Computed values

Crystal, Case, Theory, Remark, Thermochemical threshold energy at 0 K [eV]
gas-phase dissociative ionization e⁻ + Mo(EtCp)(CO)2 → Mo(EtCp)(CO)⁺ + CO + 2 e⁻, -, ωB97M-V//ωB97X-D3(BJ), not checked against measurements; far from the other functionals, 8.11
gas-phase dissociative ionization e⁻ + B(allyl)Cl2 → BCl2⁺ + allyl + 2 e⁻, -, PBE0-D3(BJ)//ωB97X-D3(BJ), not checked against measurements, 11.08
gas-phase dissociative electron attachment e⁻ + SnCl4(NHMe2) → SnCl3(NHMe2)⁻ + Cl, -, r²SCAN-D4//ωB97X-D3(BJ), not checked against measurements, 0.04
gas-phase dissociative electron attachment e⁻ + GeHMe2 → GeMe2⁻ + H, -, CCSD(T)//ωB97X-D3(BJ), not checked against measurements, 1.76
reaction TeOF4(g) + e⁻ → TeF4⁻(g) + O(g), -, r²SCAN-D4//ωB97X-D3(BJ), not checked against measurements, -0.22
reaction AlHBr2(g) + e⁻ → AlHBr⁺(g) + Br⁻(g) + e⁻, -, B2GP-PLYP-D3(BJ)//ωB97X-D3(BJ), not checked against measurements, 8.32
gas-phase DI channel e⁻ + FeOBr → 2e⁻ + FeO⁺ + Br, -, CCSD(T)//ωB97X-D3(BJ), not checked against measurements; some of this molecule's thresholds have a large triples correction, 12.07
dissociative ionization of gaseous RuCl(NH2) by electron impact to give RuCl + NH2⁺ + 2 e⁻, -, B2GP-PLYP-D3(BJ)//ωB97X-D3(BJ), not checked against measurements, 14.13
"F⁻/SnF4(py) DEA channel (gas phase, SnF3(py) as the neutral fragment)", py: pyridine, B2GP-PLYP-D3(BJ)//ωB97X-D3(BJ), not checked against measurements, 1.43
reaction WF2(g) + e⁻ → WF⁺(g) + F⁻(g) + e⁻, -, CCSD(T)//ωB97X-D3(BJ), not checked against measurements; a ground state's spin is unsure, 11.05
gas-phase dissociative electron attachment e⁻ + HNEt2 → NEt2⁻ + H, parent molecule: diethylamine, PBE0-D3(BJ)//ωB97X-D3(BJ), not checked against measurements, 3.20
gas-phase dissociative electron attachment e⁻ + AlF3(OMe2) → AlF2(OMe2)⁻ (as loosely held pieces) + F, -, r²SCAN-D4//ωB97X-D3(BJ), not checked against measurements, 5.99
gas-phase dissociative ionization e⁻ + CF3C≡CF → C3F3 + F⁺ + 2 e⁻, parent molecule: tetrafluoropropyne, B2GP-PLYP-D3(BJ)//ωB97X-D3(BJ), this method's mean absolute error is over its lab check's limit, 22.33
reaction HCN(g) + e⁻ → CH⁻(g) + N(g), parent molecule: hydrogen cyanide, r²SCAN-D4//ωB97X-D3(BJ), not checked against measurements, 8.01
reaction SiCl(NH2)3(g) + e⁻ → Si(NH2)3⁺(g) + Cl⁻(g) + e⁻, -, CCSD(T)//ωB97X-D3(BJ), not checked against measurements, 6.95
CH2C⁺ + F + 2e⁻ channel in electron ionization of gas-phase CH2=CF, parent molecule: 1-fluorovinyl radical, PBE0-D3(BJ)//ωB97X-D3(BJ), not checked against measurements, 15.33
gas-phase dissociative ionization e⁻ + Mo(iPrCp)2H2 → Mo(iPrCp)H2 + iPrCp⁺ (rearranged) + 2 e⁻, -, ωB97M-V//ωB97X-D3(BJ), not checked against measurements, 12.00
gas-phase dissociative electron attachment e⁻ + Ni(CO)2(NCMe) → Ni(CO)2⁻ + MeCN, NCMe: acetonitrile, PBE0-D3(BJ)//ωB97X-D3(BJ), not checked against measurements; the double hybrid and the other functionals disagree, 0.34
reaction TaO(NH2)(g) + e⁻ → Ta(NH2)⁺(g) + O⁻(g) + e⁻, -, B2GP-PLYP-D3(BJ)//ωB97X-D3(BJ), not checked against measurements; a ground state's spin is unsure, 13.65
the gas-phase ion-pair formation e⁻ + GeMe(OMe)2 → GeMe(OMe)⁺ + OCH3⁻ + e⁻, -, ωB97M-V//ωB97X-D3(BJ), not checked against measurements, 8.82
reaction WSF(g) + e⁻ → WF⁻(g) + S(g), -, CCSD(T)//ωB97X-D3(BJ), not checked against measurements, 4.35
gas-phase dissociative electron attachment e⁻ + TaCl5(NCMe) → TaCl4(NCMe) + Cl⁻, NCMe: acetonitrile, B2GP-PLYP-D3(BJ)//ωB97X-D3(BJ), not checked against measurements, 0.19
Cl⁺ fragment ion production via e⁻ + ScCl2Br → ScClBr + Cl⁺ + 2e⁻ in the gas phase, -, PBE0-D3(BJ)//ωB97X-D3(BJ), not checked against measurements, 18.13
the gas-phase ion-pair formation e⁻ + Ta(NtBu)Br2 → TaBr2⁻ + NtBu⁺ (rearranged) + e⁻, -, B2GP-PLYP-D3(BJ)//ωB97X-D3(BJ), not checked against measurements; a ground state's spin is unsure, 10.84